Simulation summary

tetragonal TaScSi2O8 in I-4m2 by HSE06 → calculated lowest direct bandgap 5.65 eV, calculated electronic band gap Eg with SOC included 5.34 eV, calculated lowest direct bandgap including spin-orbit interaction 5.62 eV
orthorhombic PaPbLiS4 in Imma by HSE06 → calculated lowest direct bandgap 2.17 eV, calculated electronic band gap Eg with SOC included 1.95 eV, calculated lowest direct bandgap including spin-orbit interaction 1.98 eV